{"formula": "the aqueous cleavage of the Si-Cl bond of SiH2(SiH3)-Cl (a cluster model of silicon after a halogen's etch) by acid hydrolysis with H3O⁺", "case": "3 further explicit waters, etchant at 1 mol/L, associative path", "xc": "ωB97M-V/SMD//B3LYP-D4", "remark": "this method missed its lab check; no saddle was found, so a constrained structure stands in for it; probably too high, as the hydronium must stay beside the bond", "electronic energy of the first saddle point (Si–O bond formation) measured from the separated reactants [kJ/mol]": -2.3}
{"formula": "aqueous cleavage of the Si-O bond of SiF3-OSO2OH (a cluster model of SiO2 in sulfuric acid) by OH⁻", "case": "3 further explicit waters, etchant at 1 mol/L, associative path", "xc": "ωB97M-V/SMD//B3LYP-D4", "remark": "this method missed its lab check; no saddle was found, so a constrained structure stands in for it", "electronic energy of the first saddle point (Si–O bond formation) measured from the separated reactants [kJ/mol]": -214.4}
{"formula": "aqueous cleavage of the Hf-N bond of Hf(NH2)3-NHHf(NH2)3 (a cluster model of a nitrogen-rich nitride of Hf) by HCl", "case": "3 further explicit waters, etchant at 1 mol/L, its parts already together, a path on which the metal first binds the new group", "xc": "ωB97M-V/SMD//B3LYP-D4", "remark": "this method missed its lab check; the vibrations don't confirm a saddle; includes the metal's uptake of water; the metal may hold too few waters; forms with a further bridge, which can be much lower, were left out", "electronic energy of the first saddle point (Hf–Cl bond formation) measured from the separated reactants [kJ/mol]": -532.9}
{"formula": "In–As oxidation reaction between HO2⁻ and the In(OH)2(H2O)–AsH2 molecular cluster model of InAs in aqueous solution", "case": "3 further explicit waters, etchant at 1 mol/L, multistep oxidation", "xc": "ωB97M-V/SMD//B3LYP-D4", "remark": "this method missed its lab check; probably too high, as this functional overestimates saddles with a long O-O bond; includes the metal's uptake of water; the metal may hold too few waters", "electronic energy of the first transition state relative to the separated reactants (As-O forms and O-O breaks) [kJ/mol]": 23.4}